First-principles data

Calculations on the Cl_O–Mg_Zr pair in m-ZrO2 (charge -2, spin 1/2, on the O site with 3 Zr at a mean 2.09 Å, about C1 symmetry, nucleus: Zr with 7 O at 2.07 to 2.27 Å, 3.18 Å from the atom with the most spin) with HSE06 (remark: hardly checked against measurements for such a metal; much of the isotropic part may be the PAW potential's error; the isotropic part is numerically unsure by about 3 MHz; the orbital term is left out, and may be large; the isotropic part lacks core polarization) yield a ⁹¹Zr Fermi contact term A_iso of 29.4 MHz.